Compound, Space group, Case, Method, Remark, Result
gaseous Ta(NtBu)(NH2)3⁺, -, "doublet, cation of: triamido(tert-butylimido)tantalum", ωB97X-D3(BJ), -, length of the shortest bond between central Ta and ligand N 1.888 angstrom; center-to-ligand d_max(Ta–N) 1.956 angstrom; minimum bond angle θ(N–Ta–N) 106 deg; largest nitrogen–tantalum–nitrogen bond angle 112 deg
tantalum nitride, Fm3̄m, "under uniaxial tension along [110], all other stress components relaxed", DFT-r2SCAN, "in r2SCAN the structure is unstable, or nearly so, even before it's strained", min. Ta-N distance at max. stress (neighbors defined at zero strain) 2.18 angstrom; longest Ta-N distance at maximum stress among pairs that are neighbours in the undeformed lattice 2.23 angstrom